Simulation summary

According to r²SCAN, AlGa2Cu2 (space group P-3m1) has a ρ_calc of 6.609 g/cm³, a mean nearest-neighbour (NN) spacing of 2.463 Å, a unit cell dimension a of 4.139 Å, a lattice parameter c of 4.971 Å and a ⟨d⟩ from the Cu site to its 11 NNs of 2.613 Å.
According to MACE-MPA-0 (machine-learned potential), MnV3Hf2 (space group R-3m) has a bulk modulus of 162 GPa.
At the r²SCAN level, V4TaCN4 (space group P3m1) shows an E_f of -1.09 eV/atom.
At the r²SCAN+SOC level, Ta5Rh (space group Cmmm) shows a theoretical energy band gap of 0.00 eV.